DFT results

Sc2InN3 [P-3m1] ((10-10) plane strained biaxially by +2%) was studied in HSEsol, where its calculated minimum direct band gap equals 2.479 eV.

ordered Zr0.5Ti0.5C [P4/mmm] was studied in r2SCAN, where its c33 equals 494.9 GPa, its c44 equals 171.8 GPa, its Hill-averaged Poisson ratio equals 0.203, its longitudinal sound velocity v_l (polycrystalline) equals 9.045 km/s, its S-wave velocity of the polycrystalline material equals 5.521 km/s and its Debye temperature Θ_D from the average sound velocity equals 799.0 K.

Within PBEsol, Cs3Rb2Br2I3 [I4/mmm] is found to have a B_0 of 11 GPa.

ordered Na0.5Li1.5S [Fd-3m] was studied in PW91 (remark: doubtful: it includes the strain energy of another functional's geometry), where its ΔH_f equals -1.18 eV/atom.

Within PBEsol, CsW2O6 [Fd-3m] (-1.5% biaxial strain in the (001) plane) is found to have a density of 7.296 g cm⁻³, a ⟨d_NN⟩ of 2.063 Å, a d_min(O–first shell) of 1.914 Å, a longest O–neighbour distance in the first coordination sphere of 1.929 Å and a lattice strain Δd/d_0 of the (001) planes of 1.060 %.

Within PBEsol, Ti2GeO6 [C2] (remark: doubtful) is found to have a density of 2.853 g cm⁻³, a lattice constant a of 9.249 Å, a unit cell dimension c of 5.950 Å and an interaxial angle β in the conventional cell of 92.39 degrees.

In2GaSb3 [Cc] (+1% biaxial strain in the (010) plane) was studied in r2SCAN, where its strain energy equals 1.781 meV/atom and its ⟨σ_∥⟩ (tension positive) equals 0.842 GPa.

A sheet of WTiSe4 was studied in LDA, where its electron work function equals 5.71 eV.

LaNdO3 [P3m1] ((0001) plane strained biaxially by +0.8%) was studied in LDA, where its total magnetic moment per atom equals 0.60 μB per atom.

Within PBE, Cs4PCl [P-6m2] (remark: doubtful: the gap is so narrow that the bands may be crossed or inverted) is found to have a calculated band gap E_g of 0.08 eV.

CsRbZrF6 [P-3m1] (-1.5% uniaxial deformation along [1-100]) was studied in HSE06@PBE, where its calculated band gap E_g equals 9.57 eV.

Within PBEsol, V3WO8 [P2/m] is found to have an average DOS within approximately ±0.4 eV of the Fermi level of 0.480 states/eV per atom and a spin polarisation in the vicinity of the Fermi level of 64.09 %.

YZnIn [Imma] was studied in PBE, where its density equals 6.606 g cm⁻³, its ⟨d_NN⟩ equals 2.998 Å, its lattice constant a equals 5.603 Å, its lattice constant b equals 5.975 Å, its unit cell dimension c equals 8.082 Å and its mean In-site bond distance (CN = 12) equals 3.132 Å.

In3GaPAs3 [Pmm2] (-0.75% uniaxial strain along [100]) was studied in PET-OMat-S (machine-learned potential), where its strain energy equals 0.356 meV/atom and its applied uniaxial stress (σ > 0 for tension) equals -0.566 GPa.

Mg3Y2As4 [P-43m] (+1.5% biaxial strain in the (001) plane, other dimensions held) was studied in PBE, where its hole effective mass m_h* harmonically averaged over directions equals 0.492 m₀, its strain energy equals 4.363 meV/atom and its ⟨σ_∥⟩ (tension positive) equals 1.565 GPa.

MnCo2Ge [Fm-3m] was studied in MACE-MPA-0 (machine-learned potential), where its V/N equals 11.8 Å3/atom.